Formula, Case, Method, Remark, Result
Ce-doped polar orthorhombic Hf₀.₅Zr₀.₅O₂ (Pca2₁) with Ce on 25% of cation sites, "zero stress, single Hf₁₂Zr₁₂Ce₈O₆₄ SQS, single domain, axis 1 ∥ long axis, axis 3 ∥ P (fluorite reference)", DFT-LDA, not checked against measurements; the polar phase is strongly distorted, piezoelectric modulus d31 3.6 pm/V; piezoelectric modulus d32 -1.2 pm/V; piezoelectric modulus d15 2.2 pm/V; piezoelectric modulus d24 12.5 pm/V
Ce-doped polar orthorhombic ZrO₂ (Pca2₁) with Ce on 25% of cation sites, "zero stress, single Zr₂₄Ce₈O₆₄ SQS, single domain, axis 1 ∥ long axis, axis 3 ∥ P (fluorite reference)", DFT (r2SCAN), not checked against measurements; the polar phase is strongly distorted, piezoelectric modulus d31 -0.1 pm/V; piezoelectric modulus d32 -2.3 pm/V; piezoelectric modulus d15 -0.7 pm/V; piezoelectric modulus d24 12.2 pm/V
"ZrO₂:Al (Pca2₁, 18.8% cation-site substitution, 4.69% of O sites vacant for charge balance)", "zero stress, single Zr₂₆Al₆O₆₁ SQS, single domain, axis 1 ∥ long axis, axis 3 ∥ P (fluorite reference)", hybrid DFT (HSE06), not checked against measurements; the polar phase is strongly distorted, piezoelectric modulus d31 -1.3 pm/V; piezoelectric modulus d32 -0.9 pm/V; piezoelectric modulus d15 0.3 pm/V; piezoelectric modulus d24 29.7 pm/V
Ti-doped polar orthorhombic ZrO₂ (Pca2₁) with Ti on 25% of cation sites, "zero stress, single Zr₂₄Ti₈O₆₄ SQS, single domain, axis 1 ∥ long axis, axis 3 ∥ P (fluorite reference)", r2SCAN+rVV10, "not checked against measurements; uncertain, as one strain is very soft", piezoelectric modulus d31 -58.9 pm/V; piezoelectric modulus d32 -5.1 pm/V; piezoelectric modulus d15 -46.6 pm/V; piezoelectric modulus d24 6.1 pm/V
"ZrO₂:Al (Pca2₁, 6.25% cation-site substitution, 1.56% of O sites vacant for charge balance)", "zero stress, single Zr₃₀Al₂O₆₃ SQS, single domain, axis 1 ∥ long axis, axis 3 ∥ P (fluorite reference)", DFT (r2SCAN), not checked against measurements, piezoelectric modulus d31 -2.4 pm/V; piezoelectric modulus d32 -4.1 pm/V; piezoelectric modulus d15 -3.1 pm/V; piezoelectric modulus d24 15.8 pm/V
Ti-doped polar orthorhombic HfO₂ (Pca2₁) with Ti on 12.5% of cation sites, "zero stress, single Hf₂₈Ti₄O₆₄ SQS, single domain, axis 1 ∥ long axis, axis 3 ∥ P (fluorite reference)", hybrid DFT (HSE06), not checked against measurements, piezoelectric modulus d31 -24.6 pm/V; piezoelectric modulus d32 -2.1 pm/V; piezoelectric modulus d15 -12.6 pm/V; piezoelectric modulus d24 5.0 pm/V
"Hf₀.₅Zr₀.₅O₂:Sm (Pca2₁, 12.5% cation-site substitution, 3.12% of O sites vacant for charge balance)", "zero stress, single Hf₁₄Zr₁₄Sm₄O₆₂ SQS, single domain, axis 1 ∥ long axis, axis 3 ∥ P (fluorite reference)", hybrid DFT (HSE06), not checked against measurements; the polar phase is strongly distorted, piezoelectric modulus d31 -0.2 pm/V; piezoelectric modulus d32 -1.4 pm/V; piezoelectric modulus d15 3.6 pm/V; piezoelectric modulus d24 10.2 pm/V
polar o-Hf₀.₅Zr₀.₅O₂ co-doped on the cation sublattice with Ge (6.25%) and Ti (6.25%), "zero stress, single Hf₁₄Zr₁₄Ge₂Ti₂O₆₄ SQS, single domain, axis 1 ∥ long axis, axis 3 ∥ P (fluorite reference)", DFT (r2SCAN), "not checked against measurements; uncertain, as one strain is very soft", piezoelectric modulus d31 -46.3 pm/V; piezoelectric modulus d32 0.3 pm/V; piezoelectric modulus d15 -30.9 pm/V; piezoelectric modulus d24 4.2 pm/V
polar o-Hf₀.₅Zr₀.₅O₂ co-doped on the cation sublattice with Ga (12.5%) and Ta (12.5%), "zero stress, single Hf₁₂Zr₁₂Ga₄Ta₄O₆₄ SQS, single domain, axis 1 ∥ long axis, axis 3 ∥ P (fluorite reference)", DFT-LDA, "not checked against measurements; uncertain, as one strain is very soft", piezoelectric modulus d31 -5.7 pm/V; piezoelectric modulus d32 -2.4 pm/V; piezoelectric modulus d15 -4.5 pm/V; piezoelectric modulus d24 12.5 pm/V
polar orthorhombic (Pca21) HfO2 with Ti on 18.8% of the cation sites, "stress-free, one quasi-random Hf26Ti6O64 cell, single domain, axis 1 the long one and 3 along the polarization as counted from fluorite", r2SCAN+rVV10, "not checked against measurements; uncertain, as one strain is very soft", piezoelectric modulus d31 -12.1 pm/V; piezoelectric modulus d32 -2.7 pm/V; piezoelectric modulus d15 -10.9 pm/V; piezoelectric modulus d24 7.6 pm/V
Ca/Si co-substituted wurtzite GaN with cation-site fractions of 16.7% Ca and 16.7% Si, "zero stress, one Ga₃₂Ca₈Si₈N₄₈ special quasirandom structure (SQS), single-domain", hybrid DFT (HSE06), the same calculation in r2SCAN+rVV10 missed its lab check, piezoelectric modulus d31 -1.9 pm/V; piezoelectric modulus d15 -3.6 pm/V
wurtzite Al0.67Sc0.33N with Be on 8.33% of the cation sites and O on 8.33% of the anion sites, "stress-free, one quasi-random Al28Sc16Be4N44O4 cell, single domain", r2SCAN+rVV10, "this method missed its lab check; uncertain, as one strain is very soft", piezoelectric modulus d31 -7.5 pm/V; piezoelectric modulus d15 -2.0 pm/V
"ZrO₂:Gd (Pca2₁, 18.8% cation-site substitution, 4.69% of O sites vacant for charge balance)", "zero stress, single Zr₂₆Gd₆O₆₁ SQS, single domain, axis 1 ∥ long axis, axis 3 ∥ P (fluorite reference)", DFT-LDA, not checked against measurements; the polar phase is strongly distorted; a more distorted form of the stress-free polar phase is lower; linear only in small strains, piezoelectric modulus d31 12.4 pm/V; piezoelectric modulus d32 -2.5 pm/V; piezoelectric modulus d15 5.8 pm/V; piezoelectric modulus d24 15.7 pm/V
"polar orthorhombic Pca21 phase of ZrO₂ in which strontium replaces 6.25% of the cations, filling consecutive cation planes normal to c one at a time, and 3.12% of the oxygen atoms are removed for charge balance", "zero stress, Zr₃₀Sr₂O₆₂ supercell, single domain, axis 1 ∥ long axis, axis 3 ∥ P (fluorite reference)", DFT-LDA, not checked against measurements, piezoelectric modulus d31 5.1 pm/V; piezoelectric modulus d32 -8.5 pm/V; piezoelectric modulus d15 1.3 pm/V; piezoelectric modulus d24 10.3 pm/V
polar o-ZrO₂ co-doped on the cation sublattice with Y (9.38%) and V (9.38%), "zero stress, single Zr₂₆Y₃V₃O₆₄ SQS, single domain, axis 1 ∥ long axis, axis 3 ∥ P (fluorite reference)", DFT (r2SCAN), "not checked against measurements; the polar phase is strongly distorted; uncertain, as one strain is very soft", piezoelectric modulus d31 -21.4 pm/V; piezoelectric modulus d32 -13.8 pm/V; piezoelectric modulus d15 -126.5 pm/V; piezoelectric modulus d24 4.9 pm/V
wurtzite GaN with Li on 12.5% of the cation sites and Ta on 12.5% of the cation sites, "stress-free, one quasi-random Ga36Li6Ta6N48 cell, single domain", DFT (PBEsol), "the same calculation in r2SCAN+rVV10 missed its lab check; the gap is narrow, which makes responses unsure", piezoelectric modulus d31 -1.5 pm/V; piezoelectric modulus d15 -2.9 pm/V
Zn/Hf co-substituted wurtzite Al₀.₆₇Sc₀.₃₃N with cation-site fractions of 8.33% Zn and 8.33% Hf, "zero stress, one Al₂₄Sc₁₆Hf₄Zn₄N₄₈ special quasirandom structure (SQS), single-domain", DFT (r2SCAN), "the same calculation in r2SCAN+rVV10 missed its lab check; uncertain, as one strain is very soft", piezoelectric modulus d31 -13.8 pm/V; piezoelectric modulus d15 -2.1 pm/V
"ZrO₂:Ca (Pca2₁, 9.38% cation-site substitution, 4.69% of O sites vacant for charge balance)", "zero stress, single Zr₂₉Ca₃O₆₁ SQS, single domain, axis 1 ∥ long axis, axis 3 ∥ P (fluorite reference)", DFT (PBEsol), "not checked against measurements; the polar phase is strongly distorted; uncertain, as one strain is very soft", piezoelectric modulus d31 0.8 pm/V; piezoelectric modulus d32 -2.3 pm/V; piezoelectric modulus d15 1.4 pm/V; piezoelectric modulus d24 13.8 pm/V
polar orthorhombic (Pca21) ZrO2 with Al on 9.38% of the cation sites and V on 9.38% of the cation sites, "stress-free, one quasi-random Zr26Al3V3O64 cell, single domain, axis 1 the long one and 3 along the polarization as counted from fluorite", DFT (PBEsol), "not checked against measurements; uncertain, as one strain is very soft", piezoelectric modulus d31 -5.6 pm/V; piezoelectric modulus d32 -2.5 pm/V; piezoelectric modulus d15 -4.4 pm/V; piezoelectric modulus d24 12.1 pm/V